Within AM05, B_C (next to 2 Nb, 3 Ta and 1 Ti) in Ta3Nb2TiC6 (space group P-1) (sublattice concentration 1/12) is found to have an electronic density of states near the Fermi level (within about 0.4 eV) of 0.338 states/eV per atom. Au_Ni in CaYNi4Si4 (space group Cmmm) (sublattice concentration 1/12) was studied in HSE, where its electronic density of states near the Fermi level (within about 0.4 eV) equals 0.413 states/eV per atom. Within HSE, Sc4BiSb2 (space group I-42d) is found to have an electronic density of states near the Fermi level (within about 0.4 eV) of 0.839 states/eV per atom. V_Co^{0} (next to 9 Co and 5 Fe) in FeCo3 (space group P4/nmm) (supercell size: 32 atoms) was studied in r²SCAN+rVV10, where its electronic density of states near the Fermi level (within about 0.4 eV) equals 0.713 states/eV per atom, its spin polarization around the Fermi energy equals -64.09 %, its total magnetic moment per cell equals 66.48 Bohr magnetons and its maximum local spin moment equals 3.053 Bohr magnetons. Within HSEsol, Mo_Ti (site 1 of 6) in Ti2CN (space group P3m1) (sublattice concentration 1/24) is found to have an electronic density of states near the Fermi level (within about 0.4 eV) of 0.237 states/eV per atom. Within r²SCAN, a neutral N interstitial in Sc3TiN4 (space group Cmmm) (32-atom cell) is found to have an electronic density of states near the Fermi level (within about 0.4 eV) of 0.185 states/eV per atom. Within r²SCAN+SOC, In_Y in YB6 (space group Pm-3m) (sublattice concentration 1/8) is found to have an electronic density of states near the Fermi level (within about 0.4 eV) of 0.106 states/eV per atom. Within GGA-PBEsol, V_Nb^{0} (next to 2 Ge, 2 Nb, 6 Si and 2 Ti) in Ti4Nb4Si5Ge3 (space group Pm) (supercell size: 32 atoms) is found to have an electronic density of states near the Fermi level (within about 0.4 eV) of 0.622 states/eV per atom. Sb_Zr (site 1 of 4) in Zr5Te6 (space group P-3m1) (sublattice concentration 1/15) was studied in r²SCAN, where its electronic density of states near the Fermi level (within about 0.4 eV) equals 0.617 states/eV per atom. NbSn2S4Se2 (space group C2/m) was studied in r²SCAN+D3(BJ), where its electronic density of states near the Fermi level (within about 0.4 eV) equals 0.290 states/eV per atom. Hf4ZrC4N (space group R3m) was studied in BEEF-vdW, where its electronic density of states near the Fermi level (within about 0.4 eV) equals 0.155 states/eV per atom. Within r²SCAN+D4, Mg3Ag12Al (space group P4/mmm) is found to have an electronic density of states near the Fermi level (within about 0.4 eV) of 0.287 states/eV per atom. Within r²SCAN+D3(BJ)-ATM, Rh6CuAl5 (space group Cmmm) is found to have an electronic density of states near the Fermi level (within about 0.4 eV) of 0.254 states/eV per atom. O_N (site 3 of 6) in Ta5W2CN6 (space group P3m1) (doped with 16.7% oxygen) was studied in WC, where its electronic density of states near the Fermi level (within about 0.4 eV) equals 0.324 states/eV per atom. Li_Zn in ordered SrMg0.5Zn0.5 (space group P4/mmm) (doped with 10% lithium) was studied in r²SCAN+D3(BJ), where its electronic density of states near the Fermi level (within about 0.4 eV) equals 0.765 states/eV per atom. Within r²SCAN, Mg_In in Yb3InC (space group Pm-3m) (sublattice concentration 1/8) (remark: doubtful) is found to have an electronic density of states near the Fermi level (within about 0.4 eV) of 5.280 states/eV per atom. Within GGA-PBEsol, Ag_Pd^{0} in Mg4RhPd2Ag (space group R-3m) (supercell size: 32 atoms) is found to have an electronic density of states near the Fermi level (within about 0.4 eV) of 0.400 states/eV per atom. V_Fe^{0} (site 2 of 4) in Fe11Co5 (space group P4/mmm) (supercell size: 32 atoms) was studied in r²SCAN, where its electronic density of states near the Fermi level (within about 0.4 eV) equals 0.409 states/eV per atom, its spin polarization around the Fermi energy equals -36.67 %, its total magnetic moment per cell equals 75.1 Bohr magnetons and its maximum local spin moment equals 3.019 Bohr magnetons. Within GGA-PBEsol, a neutral Sb-on-Nb antisite (11-fold site) in Nb5Ge2Sb (space group I4/mcm) (32-atom cell) (remark: doubtful: it relaxed to a cell whose proportions differ from the given one's by over 8%) is found to have an electronic density of states near the Fermi level (within about 0.4 eV) of 0.556 states/eV per atom. Ta_Nb in ZrNbAlC (space group P63mc) (sublattice concentration 1/8) was studied in r²SCAN, where its electronic density of states near the Fermi level (within about 0.4 eV) equals 0.336 states/eV per atom. Within GGA-PBEsol, Ti2FeIr2PdZn2 (space group P-4m2) is found to have an electronic density of states near the Fermi level (within about 0.4 eV) of 0.321 states/eV per atom. GdOs2 (space group P63/mmc) was studied in r²SCAN, where its electronic density of states near the Fermi level (within about 0.4 eV) equals 0.876 states/eV per atom, its spin polarization around the Fermi energy equals 3.36 % and its maximum local spin moment equals 7.163 Bohr magnetons. Zn_Al (next to 4 Al, 2 Nb and 6 Ti) in Ti5NbAl6 (space group Immm) (sublattice concentration 1/18) was studied in LDA, where its electronic density of states near the Fermi level (within about 0.4 eV) equals 0.824 states/eV per atom. Within r²SCAN+SOC, Hf substituting for Ti (12-fold site) in Ti4Ga2AlGe5 (space group C2) (1 in 16) is found to have an electronic density of states near the Fermi level (within about 0.4 eV) of 0.417 states/eV per atom.